Simulation summary

Task: estimate the r2SCAN+rVV10 result for Si substituting for Al (next to 10 Al, 1 Mo and 1 Ta) in TaMoCo3Al7 (P1) (1 in 21).
Answer: energy of substitution 0.14 eV